Compound; Case; Functional; Remark; Zinc-67 quadrupolar coupling C_Q [MHz]; Quadrupole asymmetry parameter η
low-density amorphous InGaZnO₄ (4.75 g/cm³); "Zn atom (with a share of the trapped electrons; neighbours O at 1.91 Å; nearest metal Zn at 2.35 Å; 4.54 Å from the defect) at an O vacancy holding one H (charge -1; as H on metal; the missing O was bonded to 1 In, 2 Ga and 1 Zn; nearest metals Ga at 1.9 Å, Ga at 2.2 Å, In at 2.3 Å, Ga at 2.9 Å and Zn at 3.0 Å)"; r²SCAN; "such values missed their lab check; a learned potential made the glass; metals trap two of the electrons, and in HSE06 such forms are almost never as stable as charge +1"; -47.8; 0.10